Calculated properties

According to SevenNet-l3i5+D3(BJ) (machine-learned potential), LaIBr₂ (Cmc2₁, #36) has a formation energy of -2.14 eV per atom. According to r²SCAN+SOC, SrMgAu₂Si₂ (P3̄m1, #164) has a formation energy of -0.55 eV per atom.